LaRuSi in P4/nmm by r2SCAN+rVV10 -> magnetic moment per atom 0.0 μB per atom
NbSe4 in Pccm, #49 by r²SCAN -> ΔEf -0.6 eV per atom
PdAsS in P213, #198 by r²SCAN -> density ρ 6.59 g/cm^3, E_hull (compound itself excluded from the hull) -50 meV per atom, cohesive energy per atom 3.72 eV per atom, Fermi-level density of states 0.48 per eV per atom
LiSn in P2/m, #10 by phonons alone in r2SCAN, at 300 K -> electron mean free path λ at room temperature (r2SCAN) 9.8 nm
Pb2Sn2S3I2 in P-3m1, #164 by r2SCAN+rVV10, averaged at 300 K -> avg. mh* 0.19 m_e
ordered GeI0.5Cl3.5 in Pm, #6 by rev-vdW-DF2 -> density ρ 2.72 g/cm^3
Rb2LiPO4 in Cmc21 by r²SCAN -> magnetic moment per atom 0.0 μB per atom
Cs3BiCl6 (cesium hexachlorobismuthate(III)) in Fm-3m, #225 by r2SCAN+rVV10 -> density ρ 3.36 g/cm^3, E_hull (compound itself excluded from the hull) 93 meV per atom, cohesive energy per atom 3.16 eV per atom; vs experiment: Cs3BiCl6 (C2/c): density = 3.64 g/cm³ (298 K)